Simulation summary

W3Ge2Si4(100) surface (space group Fmm2), t_film = 6.9 Å by SevenNet-0 (machine-learned potential) → surface formation energy 1.1 J m-2
HgMg3S3Se(11-20) surface (space group P3m1), t_film = 10.3 Å by PBE → surface formation energy 0.4 J m-2